Computed values

Q: What does r2SCAN give for Fe2Co5Si(100) surface (space group Pbam) (12.0-Å-thick slab)?
A: The γ_surf is 2.48 J/m2.

Q: What does PBEsol give for Zr2RuZn(110) surface (space group P4/mmm) (4.6-Å-thick slab)?
A: The γ_surf is 1.83 J/m2.

Q: What does PBEsol give for CdGe2O5(100) surface (space group P-1) (9.7-Å-thick slab)?
A: The γ_surf is 1.07 J/m2.

Task: estimate the PET-OMat-S (machine-learned potential) result for PdBiSe(001) surface (space group P213) (12.8-Å-thick slab).
Answer: γ_surf 0.38 J/m2

Task: estimate the HSE06 result for K2N2Cl(010) surface (space group C2/m) (10.5-Å-thick slab) (remark: doubtful: it includes the strain energy of another functional's geometry).
Answer: γ_surf 0.23 J/m2

Q: What does HSE06 give for Ca2Ti2SnO8(110) surface (space group C2/m) (10.5-Å-thick slab) (remark: doubtful: it includes the strain energy of another functional's geometry)?
A: The γ_surf is 0.86 J/m2.

Q: What does LDA give for the (101) surface of K2RuCl4Br2 (space group I4/mmm) (11.4 Å film) (remark: doubtful: it includes the strain energy of another functional's geometry)?
A: The γ_surf is 0.14 J/m2.

Task: estimate the MACE-MPA-0 (machine-learned potential) result for ordered InAs0.4Sb0.6(11-20) surface (space group R-3m) (8.2-Å-thick slab).
Answer: γ_surf 0.25 J/m2